Computed values

## hexagonal silver chloride (AgCl) (P6_3mc, hexagonal)
PBE results
cell parameter a: 4.300 angstrom
unit-cell parameter c: 6.925 angstrom
crystal density: 4.292 g cm⁻³
average nearest-neighbor distance ⟨d_NN⟩: 2.618 angstrom
experimental value: AgCl (Fm-3m): density 5.56 g/cm³ (single crystal, 293 K)

## SrTiO3 (P4mm), +0.8% biaxial strain in the (001) plane
PBEsol results
cell parameter a: 3.920 angstrom
unit-cell parameter c: 3.877 angstrom
crystal density: 5.115 g cm⁻³
average nearest-neighbor distance ⟨d_NN⟩: 2.091 angstrom
shortest Sr–neighbor distance in the first coordination shell: 2.732 angstrom
distance from Sr to its farthest first-shell neighbor: 2.782 angstrom
experimental value: unstrained SrTiO3 (perovskite, cubic, Pm-3m): density 5.116 g/cm³ (298 K, X-ray)